Simulation summary

## Ra₅Ta₄O₁₅ (space group P3̄m1), (011̄2) surface plane
r2SCAN meta-GGA results
surface energy: 0.83 J/m2

## InSn₂I₅ (space group I4/mcm), neutral V_I center
r²SCAN+rVV10 results
change of the net moment by a vacancy: 0.00 μB

## NdThPd6 (space group P4/mmm)
r2SCAN meta-GGA results
shear modulus: 60 GPa
Young's modulus: 157 GPa

## GdI₃ (space group C2/m)
HSE06 hybrid DFT results
calculated band gap: 3.50 eV

## Sr₂PtAs₂ (space group C2/m)
r2SCAN meta-GGA results
density: 6.68 g/cm³
energy above competing phases: 46 meV/atom
cohesive energy: 4.17 eV/atom
states at Fermi level: 0.34 per eV per atom

## Li2CuPS4 (space group I-4)
r2SCAN meta-GGA results
shear modulus: 22 GPa
Young's modulus: 56 GPa

## BeGeAsP (space group Cc), (010) surface plane
r²SCAN+rVV10 results
semilocal electron affinity: 4.37 eV
semilocal ionisation energy: 5.30 eV

## BaIrO₃ (space group C2/c), (010) surface plane
r2SCAN meta-GGA results
adsorption energy of whole H2 in r2SCAN: -0.07 eV

## CuAlSnSe₄ (space group I4̄)
r2SCAN meta-GGA results
shear modulus: 23 GPa
Young's modulus: 59 GPa

## Ba₂SiS₄ (space group Pnma)
r²SCAN, without spin-orbit coupling, over all directions results
mean electron effective mass: 0.80 m_e

## ZrNi₂Si₂ (space group I4/mmm), (103) surface plane, ISPIN = 1
r2SCAN meta-GGA results
work function: 4.44 eV

## Ca₂ZnN₂ (space group I4/mmm), neutral V_N center
r²SCAN with the RPA's correction results
energy of a vacancy of N with the RPA's correction: 1.89 eV

## CaNb₄O₈ (space group Cm), neutral V_O center
r2SCAN meta-GGA results
change of the net moment by a vacancy: 0.72 μB

## Y₂Ni₉Ga (space group Cmmm)
r2SCAN meta-GGA results
shear modulus: 74 GPa
Young's modulus: 192 GPa

## spinel Li₂ZnCl₄
r2SCAN meta-GGA results
net magnetic moment: 0.00 μB/atom

## CrSnSbO₆ (space group P4₂nm)
HSE06 hybrid DFT results
volume: 11.1 Å³/atom

## Cu4Se5S (space group Pmmn)
HSE06 hybrid DFT results
calculated band gap: 0.00 eV

## MnSi₂ (space group P4/mmm), (101) surface plane, ISPIN = 1
r2SCAN meta-GGA results
surface energy: 1.87 J/m2

## Bi₄CdSe₇ (space group P3̄m1)
r²SCAN+rVV10 results
volume: 27.9 Å³/atom

## Ca3Ni8Pt (space group R-3m)
r2SCAN meta-GGA results
remark: the magnetic order is undecided
largest atomic moment: 0.53 μB
magnetisation: 0.21 T
size of the spin polarisation at Fermi level: 52 %
lead of parallel spins over the best other order: 1 meV per magnetic atom

## K3TeF7 (space group Cm)
r²SCAN+rVV10 results
volume: 18.2 Å³/atom

## CsBSe₃ (space group P2₁/c)
r2SCAN meta-GGA results
bulk modulus: 15 GPa

## GaTi₇O₁₆ (space group Immm)
r²SCANh results
formation energy: -3.09 eV/atom

## Nb₄Ge₂C (space group Fd3̄m)
r2SCAN meta-GGA results
density: 8.29 g/cm³
energy above competing phases: 107 meV/atom
cohesive energy: 6.39 eV/atom
states at Fermi level: 0.30 per eV per atom

## Y₄BSe₃ (space group R3̄m), (011̄2) surface plane
r2SCAN meta-GGA results
surface energy: 0.81 J/m2

## Sr₃Ga₂O₆ (space group R3̄c)
HSE06 hybrid DFT results
net magnetic moment: 0.00 μB/atom

## Hf2Nb3Si4 (space group P21/c)
r2SCAN meta-GGA results
shear modulus: 117 GPa
Young's modulus: 290 GPa

## WZ GaAs
a search for surface states (r²SCAN) results
remark: may differ on a face or cut of like energy
calculated semilocal surface band gap: 0.97 eV

## Ba₈Sr₂₃RhO₃₂ (space group Pmmm)
PBE0 results
calculated band gap: 3.60 eV

## PrInO₃ (space group P6₃cm)
HSE06 hybrid DFT results
remark: 4f levels left out
calculated least direct gap: 3.78 eV
calculated band gap with spin-orbit coupling: 3.55 eV

## La2ZnPtO6 (space group P21/c), neutral O vacancy, O-rich
r2SCAN meta-GGA results
formation energy: 3.02 eV

## NaMnVO₄ (space group Pnma)
r²SCAN+rVV10 results
formation energy: -2.41 eV/atom